Simulation summary

crystal & symmetry & system & functional & calculated band gap Eg [eV] & experiment \\
\hline
TaKO3 & Pm-3m & +2% biaxial strain parallel to (110) & HSE06 hybrid DFT & 3.35 & unstrained TaKO3 (perovskite, Pm-3m): band gap = 3.6 eV \\
SnCdCu2S2Se2 & P1 & - & DFT-LDA & 0.00 & - \\
Al3GaMg2O8 & R3m & -1.2% biaxial strain parallel to (10-10) & evGW0@r2SCAN & 7.05 & - \\
C26H16S2 & P2/c & - & RS-DDH & 4.04 & - \\